DFT results

When tetragonal NpNiGa5 in No. 123 is calculated with r²SCAN, the calculated electronic band gap with the voids filled by Li atoms is 0.00 eV.